First-principles data

Cr$_{2}$VWO$_{8}$ (Immm) by PBE+U → largest atom-resolved magnetic moment 2.43 μB, net magnetization 0.64 T, magnetic energy difference ΔE = E$_{other}$ − E$_{FM}$ (lowest-energy other order) 11 meV per magnetic atom
manganese germanium nitride (Pna2$_{1}$) by r2SCAN+rVV10 → largest atom-resolved magnetic moment 3.84 μB, net magnetization 0.00 T, magnetic energy difference ΔE = E$_{other}$ − E$_{FM}$ (lowest-energy other order) -236 meV per magnetic atom [experiment: ordered moment = 3.5 μB (for Mn, 298 K)]
Ag$_{2}$MnCl$_{6}$ (P-31m) by r2SCAN+U → largest atom-resolved magnetic moment 4.08 μB, net magnetization 0.18 T, abs(P(E$_{F}$)) 99 %, magnetic energy difference ΔE = E$_{other}$ − E$_{FM}$ (lowest-energy other order) 80.5 meV per magnetic atom
Na2AgHgF7 (Imma) by r2SCAN → largest atom-resolved magnetic moment 0.81 μB, net magnetization 0.00 T, magnetic energy difference ΔE = E$_{other}$ − E$_{FM}$ (lowest-energy other order) -93 meV per magnetic atom
CuFeCl$_{6}$ (R3) by r2SCAN+U → largest atom-resolved magnetic moment 4.04 μB, net magnetization 0.00 T, magnetic energy difference ΔE = E$_{other}$ − E$_{FM}$ (lowest-energy other order) -1 meV per magnetic atom
Ti$_{2}$VCo (Fm-3m) by r2SCAN → largest atom-resolved magnetic moment 1.97 μB, net magnetization 0.37 T, abs(P(E$_{F}$)) 76 %, magnetic energy difference ΔE = E$_{other}$ − E$_{FM}$ (lowest-energy other order) -33 meV per magnetic atom
Gd$_{2}$CSe (R-3m) by PBE → largest atom-resolved magnetic moment 6.88 μB, net magnetization 0.00 T, abs(P(E$_{F}$)) 0.0 %, magnetic energy difference ΔE = E$_{other}$ − E$_{FM}$ (lowest-energy other order) -3 meV per magnetic atom
K2Hg2MnS4 (C2/c) by r2SCAN → largest atom-resolved magnetic moment 4.04 μB, net magnetization 0.00 T, magnetic energy difference ΔE = E$_{other}$ − E$_{FM}$ (lowest-energy other order) -185 meV per magnetic atom
TlCuMn$_{2}$Se$_{3}$ (Cmme) by r2SCAN → largest atom-resolved magnetic moment 4.08 μB, net magnetization 0.00 T, magnetic energy difference ΔE = E$_{other}$ − E$_{FM}$ (lowest-energy other order) -182 meV per magnetic atom
GdRu$_{3}$Si$_{2}$ (P6/mmm) by r2SCAN → largest atom-resolved magnetic moment 7.15 μB, net magnetization 0.72 T, abs(P(E$_{F}$)) 27 %, magnetic energy difference ΔE = E$_{other}$ − E$_{FM}$ (lowest-energy other order) 62 meV per magnetic atom
double perovskite Sr₂ZnIrO₆ (P2₁/c, No. 14) by r2SCAN → largest atom-resolved magnetic moment 1.14 μB, net magnetization 0.00 T, magnetic energy difference ΔE = E$_{other}$ − E$_{FM}$ (lowest-energy other order) -42 meV per magnetic atom
Cr2V3O6 (C2) by r2SCAN+U → largest atom-resolved magnetic moment 2.58 μB, net magnetization 0.00 T, abs(P(E$_{F}$)) 0.0 %, magnetic energy difference ΔE = E$_{other}$ − E$_{FM}$ (lowest-energy other order) -178 meV per magnetic atom